First-principles data

cubic LaFeF$_6$ in No. 225 (-0.8% biaxial strain in the (110) plane) was studied in HSE06 hybrid DFT, where its density equals 3.328 g/cm³, its mean distance to the nearest neighbour equals 1.978 Å, its shortest distance from Fe to its first shell of neighbours equals 1.923 Å, its longest distance from Fe to its first shell of neighbours equals 1.936 Å and its strain normal to the (110) plane equals 0.789 %.
triclinic In$_5$SnSb$_3$Te in No. 1 was studied in r2SCAN meta-GGA, where its lattice constant a equals 6.587 Å, its lattice constant b equals 8.063 Å, its lattice constant c equals 8.074 Å, its density equals 5.505 g/cm³, its mean distance to the nearest neighbour equals 2.821 Å and its shortest distance from Sb to its first shell of neighbours equals 2.830 Å.
Within MGGAC, monoclinic Sr$_4$HfPbO$_8$ in No. 10 is found to have an electron effective mass of 0.55 electron masses.
Within DFT (PBEsol), Zn2In3 in P-3m1 (remark: without LO-TO splitting) is found to have a highest zone-center phonon of 144 cm⁻¹.
cubic Na$_3$TeF in No. 221 (at 6 GPa) was studied in r2SCAN+D4 (remark: without LO-TO splitting), where its highest zone-center phonon equals 340 cm⁻¹.
Within DFT (PBEsol), tetragonal LaZnAl$_3$ in No. 119 (remark: without LO-TO splitting) is found to have a highest zone-center phonon of 390 cm⁻¹.
Within r2SCAN meta-GGA, tetragonal CuTiP$_2$ in No. 129 is found to have a resistivity from phonons at 300 K (in the basal plane) of 19.45 μΩ cm, a resistivity from phonons at 300 K (along c) of 54.98 μΩ cm, an electron-phonon coupling constant λ of 0.366 and an electrons' mean free path at 300 K of 6.517 nm.
tetragonal LaSc$_2$Ga$_3$ in No. 123 (-0.8% biaxial strain in the (001) plane) was studied in PET-OMAD-S (machine-learned potential) (remark: without LO-TO splitting), where its highest zone-center phonon equals 214 cm⁻¹.
Within r2SCAN meta-GGA, monoclinic ordered Hg$_{0.25}$Zn$_{0.75}$S in No. 8 (at 0.5 GPa) (remark: without LO-TO splitting) is found to have a highest zone-center phonon of 335 cm⁻¹.
Within DFT (PBEsol), W3Mo in Cmcm is found to have an electron-phonon coupling constant λ of 0.302 and an electrons' mean free path at 300 K of 15.93 nm.
Mg3Nb2O8 in R-3m was studied in DFT (PBEsol), where its bulk modulus equals 116 GPa.
In experiments on Co2MnAl (L2_1 Heusler, Fm-3m), the saturation moment per atom is 1.01 μB. Within LAK, Co2MnAl in P4/mmm is found to have a magnetic moment of 1.03 μB per atom.
rhombohedral ordered Pt$_3$Te$_{1.5}$Se$_{0.5}$ in No. 146 was studied in MS1 (remark: doubtful), where its density of states within about 0.2 eV of the Fermi level equals 0.301 states/eV per atom.
Within DFT-LDA, trigonal LaScNi$_2$Sn$_2$ in No. 164 is found to have a density of states within about 0.2 eV of the Fermi level of 0.522 states/eV per atom.
tetragonal RhPt in No. 141 was studied in r2SCAN meta-GGA, where its volume equals 14.5 Å³ per atom.
trigonal Si$_2$MoVN$_4$ in No. 156 was studied in RPA@PBEsol (remark: doubtful: it includes the strain energy of another functional's geometry), where its formation energy equals -0.44 eV per atom.
Within vdW-DF-cx, monoclinic HfTa$_2$TiN$_2$ in No. 6 (remark: doubtful: it includes the strain energy of another functional's geometry) is found to have a formation energy of -1.26 eV per atom.
Within SG4, trigonal Ga$_4$P$_2$AsSb in No. 156 (-1% uniaxial strain along [1-100]) is found to have an energy relative to the unstrained cell of 0.540 meV/atom and a uniaxial stress, positive in tension of -0.889 GPa.
Within r2SCAN meta-GGA, Mo2WB6 in R-3m is found to have a volume of 8.8 Å³ per atom.
Within DFT-LDA, cubic Ba$_2$TiGeO$_6$ in No. 225 is found to have a volume of 12.0 Å³ per atom.
Sc3AlN4 in I4/mmm was studied in vdW-DF-C09, where its computed band gap equals 0.31 eV.
orthorhombic Mo$_2$NiRh in No. 25 was studied in PET-OMat-S (machine-learned potential), where its volume equals 14.0 Å³ per atom.
Within DFT-LDA, rhombohedral ordered ZnSe$_{0.5}$Te$_{0.5}$ in No. 160 (remark: without LO-TO splitting) is found to have a highest zone-center phonon of 240 cm⁻¹.
Within DFT (PBEsol), orthorhombic Sn$_4$ZnS$_2$Se$_3$ in No. 44 (on the lattice of Cd4ZnS2Se3) (remark: without LO-TO splitting) is found to have a highest zone-center phonon of 308 cm⁻¹.